Relaxed structures from a DFT study of the gas-phase abstraction Ru(MeCp)2 + NH2 → Ru(cyclo[C(CH2)CHCHCHCH])(MeCp) + NH3

They can include metastable forms and fragments. Learned potentials proposed many of the starting structures.

The reactants' complex (12 C, 16 H, 1 N and 1 Ru atoms, doublet), relaxed in ωB97X-D3(BJ):
30
pbc="F F F"
Ru 0.634 -0.047 -0.333
C -1.998 0.428 -2.24
H -1.771 -0.441 -2.876
H -2.695 0.104 -1.453
H -2.512 1.18 -2.861
C -0.743 0.994 -1.641
C -0.642 1.704 -0.4
H -1.468 1.9 0.284
C 0.719 2.123 -0.228
H 1.114 2.705 0.604
C 1.465 1.675 -1.363
H 2.527 1.842 -1.538
C 0.564 0.982 -2.233
H 0.821 0.524 -3.187
C -1.39 -1.54 1.821
H -1.496 -2.462 2.417
H -2.248 -1.48 1.136
H -1.437 -0.684 2.509
C -0.099 -1.556 1.054
C 0.105 -2.139 -0.24
H -0.67 -2.6 -0.852
C 1.49 -2.017 -0.584
H 1.956 -2.368 -1.504
C 2.154 -1.357 0.498
H 3.216 -1.122 0.55
C 1.177 -1.076 1.506
H 1.37 -0.61 2.472
N -0.406 1.668 3.094
H -0.011 1.275 2.228
H 0.272 2.394 3.359
